Calculated properties

NaNpO4 [C2/m] / DFT-r2SCAN / bulk elastic modulus 53 GPa
Ba2Co2Al2F3 [P4/nmm] / DFT-r2SCAN / total magnetic moment per atom 0.00 Bohr magnetons per atom
CaScO3 [Pnma, orthorhombic] / DFT-r2SCAN / E_form -3.04 eV atom⁻¹
BN [P-6m2, hexagonal] / DFT-r2SCAN / total magnetic moment per atom 0.01 Bohr magnetons per atom
Na2CoOTe [Ima2, orthorhombic] / DFT-r2SCAN / mass per unit volume 4.63 g/cm^3 / E_compound − E_competing phases 144 meV/atom / cohesive energy 3.41 eV atom⁻¹
Rb3TmS3 [C2/m, monoclinic] / DFT-r2SCAN / E_form -1.70 eV atom⁻¹
LiEu4B3N6 [Im-3m, cubic] / DFT-PBE / largest local moment 6.64 μ_B / saturation magnetisation μ_0M_s 1.66 T / absolute value of the spin polarization at E_F 98 % / ferromagnetic stabilization energy relative to the lowest competing magnetic order 28 meV per magnetic atom
CuTa3O8 [Amm2, orthorhombic], without spin polarization / DFT-PBE / volume per atom 11.5 Å³/atom
GdRu3B2 [P6/mmm, hexagonal] / DFT-r2SCAN / shear modulus 100 GPa / Young's modulus E 262 GPa
LiCd [P63/mmc, hexagonal] / DFT-r2SCAN / total magnetic moment per atom 0.00 Bohr magnetons per atom
Hg3O2(SO4) [Cm] / r2SCAN+rVV10 / mass per unit volume 8.39 g/cm^3 / E_compound − E_competing phases 24 meV/atom / cohesive energy 3.15 eV atom⁻¹; vs expt.: Hg3O2(SO4) (P3121): density = 8.41 g/cm³ (pycnometer)
AlSeCl [Pca21, orthorhombic] / r2SCAN+rVV10 / E_form -1.37 eV atom⁻¹
eldfellite (NaFe(SO4)2) / r2SCAN+U / largest local moment 4.03 μ_B / saturation magnetisation μ_0M_s 0.00 T / ferromagnetic stabilization energy relative to the lowest competing magnetic order -10 meV per magnetic atom
CrFeP2 [Pmn21, orthorhombic] / DFT-r2SCAN / largest local moment 1.88 μ_B / saturation magnetisation μ_0M_s 0.75 T / absolute value of the spin polarization at E_F 40 % / ferromagnetic stabilization energy relative to the lowest competing magnetic order 12 meV per magnetic atom
GdZnSi [P63/mmc, hexagonal] / DFT-PBE / volume per atom 20.2 Å³/atom
LaMnRhGe2 [I-4m2, tetragonal] / DFT-r2SCAN / volume per atom 18.9 Å³/atom